Calculated properties

compound & space group & case & theory & remark & result \\
\hline
triclinic Al2GaY8 & P-1, No. 2 & neutral Y vacancy (next to 3 Al, 1 Ga and 7 Y), 33-atom cell, from the pure elements & r2SCAN meta-GGA & - & defect formation enthalpy ΔH_f 1.29 eV \\
tetragonal LaMg8 & I4/mmm, No. 139 & (110) facet, 13.6 Å film & r2SCAN+SOC & - & workfunction 3.43 eV \\
cubic Sn2Ni & Fm-3m, No. 225 & neutral Sn antisite on the Ni site, 24-atom cell & HISS & doubtful & density of electronic states g(E) within roughly 0.4 eV on either side of the Fermi level 0.378 states/eV per atom \\
hexagonal Cu3Rh3Ir & P6_3/m, No. 176 & - & r2SCAN meta-GGA & - & density of electronic states g(E) within roughly 0.4 eV on either side of the Fermi level 0.989 states/eV per atom \\
tetragonal WTaN & P4/nmm, No. 129 & Nb replacing Ta, 1 in 8 & HSE06 hybrid DFT & - & energy of substitution -0.09 eV \\
rhombohedral AgNa4I5 & R-3m, No. 166 & neutral Na vacancy (site 2 of 2), 30-atom cell, from the pure elements & TM & doubtful: it includes the strain energy of another functional's geometry & defect formation enthalpy ΔH_f 3.18 eV \\
monoclinic ordered Cd0.5Zn0.5S & Cm, No. 8 & - & r2SCAN meta-GGA & - & calculated electronic band gap 1.93 eV \\
monoclinic GeSi7C7Sn & Cm, No. 8 & neutral Si antisite on the C site (site 2 of 7), 48-atom cell & rMS-RPBEl & - & density of electronic states g(E) within roughly 0.4 eV on either side of the Fermi level 0.075 states/eV per atom \\
tetragonal PtLaAs & I4_1md, No. 109 & (110) facet, 8.9 Å film & HSE06 hybrid DFT & - & calculated electronic band gap 0.32 eV \\
monoclinic ZnSnO2 & Pm, No. 6 & neutral Sn antisite on the Zn site (site 1 of 2), 32-atom cell & HSE06 hybrid DFT & - & calculated widest gap in the density of states around E_F 1.239 eV; calculated electronic gap between occupied and empty levels 1.239 eV \\
triclinic InZnMg3Ca2 & P-1, No. 2 & - & PET-MAD-S 1.6 (machine-learned potential) & - & bulk modulus K 34 GPa \\
tetragonal RbClF & I4/mmm, No. 139 & (100) facet, 7.9 Å film & r2SCAN meta-GGA & - & surface energy per unit area 0.36 J/m² \\
tetragonal MnCs2F2Cl4 & I4/mmm, No. 139 & neutral H interstitial, 36-atom cell & r2SCAN meta-GGA & - & largest displacement of a host atom 0.025 Å \\
triclinic Al5Co2RhRu2 & P1, No. 1 & - & vdW-DF3-opt1 & - & density of electronic states g(E) within roughly 0.4 eV on either side of the Fermi level 0.493 states/eV per atom \\
CrPd4 & I4/m & (001) surface, 5.8 Å film & r2SCAN+rVV10 & not the ground state & magnetic moment 0.70 μB/atom \\
Mn2SbVO6 & P21/c & (010) surface, 5.4 Å film & HSE06 hybrid DFT & not the ground state & ionization energy 7.01 eV \\
Nb3Ru4Ga & R-3m & Pd substituting for Ru (next to 3 Ga, 5 Nb and 6 Ru), 6.25% Pd & r2SCAN meta-GGA & - & unit cell dimension a 4.385 Å; c-axis length 21.98 Å; ⟨d⟩ from the doped site to its 14 NNs 2.906 Å; lattice volume change on a per-atom basis 0.611 % \\
orthorhombic Al3Ni5 & Pbam, No. 55 & (100) facet, 9.9 Å film & r2SCAN meta-GGA & - & density of electronic states g(E) within roughly 0.2 eV on either side of the Fermi level 0.539 states/eV per atom \\
WRh3 & Pmmn & - & r2SCAN+SOC & - & density of electronic states g(E) within roughly 0.2 eV on either side of the Fermi level 0.805 states/eV per atom \\
YZr2Zn & P4mm & - & PET-OMat-S (machine-learned potential) & - & modulus of rigidity (Hill average) 30.73 GPa; VRH-averaged elastic modulus E 79.95 GPa; elastic stiffness coefficient c11 99.05 GPa; elastic stiffness coefficient c12 42.73 GPa; elastic stiffness coefficient c13 57.45 GPa; elastic stiffness coefficient c33 88.69 GPa \\
monoclinic GaInAg2Se2Te2 & C2, No. 5 & (100) facet, 6.2 Å film & HSE06 hybrid DFT & doubtful: the cells may differ in a second way, such as a distortion that only some of them made, so their differences needn't come from the stated change & calculated direct band gap 1.609 eV \\
tetragonal Al2LiSc2 & P4/mbm, No. 127 & - & r2SCAN+rVV10 & - & density of electronic states g(E) within roughly 0.4 eV on either side of the Fermi level 0.695 states/eV per atom \\
trigonal CoS2O6F2 & P-3, No. 147 & - & rVV10 & - & mean atomic volume 13.3 Å³ per atom \\
Fe2Pd8Ag & C2/m & (100) surface, 6.6 Å film & HSE06 hybrid DFT & - & magnetic moment 0.88 μB/atom \\